compound & space group & system & experimental value & method & remark & surface energy γ [J m-2] \\
\hline
RhB (rhodium monoboride) & P6$_{3}$/mmc & (10$\bar{1}$1) surface & - & r2SCAN & - & 2.03 \\
lithium chromium nitride LiCrN$_{2}$ & I$\bar{4}$2d & (111) surface & - & r2SCAN & - & 1.35 \\
HfTaO3N & P21 & (11-1) surface & - & r2SCAN & - & 1.51 \\
gold gallium sulfide AuGaS$_{2}$ & Ibam & (010) surface & - & r2SCAN & - & 0.07 \\
Ca$_{3}$Rh$_{5}$In intermetallic & P$\bar{3}$m1 & (0001) surface & - & r2SCAN & - & 1.21 \\
Pt$_{2}$Al intermetallic & Fm$\bar{3}$m & (331) surface & - & r2SCAN & - & 1.90 \\
Zn2Sb3As & P41 & (104) surface & - & r2SCAN & may be polar & 0.48 \\
(100)-oriented RbRu(CN)$_{3}$ surface & Fm$\bar{3}$m & - & - & r2SCAN+rVV10 & - & 0.83 \\
(110)-oriented K$_{2}$Tl$_{2}$Al$_{3}$Si$_{3}$O$_{12}$Cl surface & P23 & - & - & r2SCAN & - & 0.86 \\
vanadium beryllium silicide V$_{2}$BeSi$_{3}$ & C222$_{1}$ & (100) surface & - & r2SCAN & - & 2.28 \\
CoAlSi & Aea2 & (122) surface, no spin & - & r2SCAN & - & 1.95 \\
strontium cadmium silicide SrCdSi & F$\bar{4}$3m & (331) surface & - & r2SCAN+rVV10 & - & 0.72 \\
bismuth gallium oxide BiGaO$_{2}$ & R$\bar{3}$m & (01$\bar{1}$5) surface & - & r2SCAN & - & 0.23 \\
strontium rhenium oxide Sr$_{4}$Re$_{6}$O$_{19}$ & P$\bar{3}$m1 & (10$\bar{1}$0) surface & - & r2SCAN & - & 0.87 \\
iron chromium oxide FeCrO$_{3}$ & R3c & (11$\bar{2}$0) surface & - & r2SCAN+U & - & 1.82 \\
CaMg$_{8}$Ag$_{4}$ intermetallic & I4/mmm & (101) surface & - & r2SCAN & - & 0.88 \\
(10$\bar{1}$1)-oriented ordered Ta$_{0.5}$Nb$_{0.5}$N surface & P$\bar{6}$m2 & - & - & r2SCAN & - & 2.90 \\
(10$\bar{1}$3)-oriented MgAs$_{2}$Cl$_{2}$ surface & P$\bar{3}$m1 & - & - & r2SCAN+rVV10 & - & 0.57 \\
TiO$_{2}$ (titanium dioxide) & Pbcn & (011) surface & TiO2 (rutile, P42/mnm): mean surface energy 2.2 J/m² (calorimetry) & r2SCAN & perhaps lowered by a distortion & 1.30 \\
(101)-oriented Li$_{2}$Ti$_{3}$Pd$_{2}$AuIn$_{2}$Al surface & I$\bar{4}$m2 & - & - & r2SCAN & may be polar & 1.63 \\
zirconium cobalt tin telluride Zr$_{2}$Co$_{2}$SnTe & P$\bar{4}$m2 & (100) surface, NSP calculation & - & r2SCAN+rVV10 & may be polar & 2.05 \\
bismuth zirconium titanium oxide Bi$_{8}$Zr$_{3}$Ti$_{5}$O$_{28}$ & P1 & (11$\bar{2}$) surface & - & r2SCAN & - & 0.86 \\
(205)-oriented Cd$_{2}$In$_{6}$Sn$_{2}$AsP$_{9}$ surface & P1 & - & - & r2SCAN+rVV10 & - & 0.85 \\
Pb4Sn2TaAsO13 & Pc & (011) surface & - & r2SCAN & may be polar & 0.92 \\